According to DFT (r2SCAN), Cl on Si's site near Si on Hf's site in HfSi₂ (space group No. 63) (remark: not checked against measurements) has a formation energy relative to that of off-center Cl on Hf's site of -0.28 eV.